First-principles data

[HLE17] tetragonal Fe2YBaO5 (P4/mmm, No. 123): density of electronic states g(E) within roughly 0.2 eV on either side of the Fermi level = 0.183 states/eV per atom, spin polarization near the Fermi level = -52.06 %, maximum atom-resolved spin moment = 3.762 μ_B
[AM05] Co3Pd2Ge3 (P3m1), on the lattice of Co3Pd2Ni3: density of electronic states g(E) within roughly 0.2 eV on either side of the Fermi level = 0.910 states/eV per atom, spin polarization near the Fermi level = -21.35 %, maximum atom-resolved spin moment = 1.163 μ_B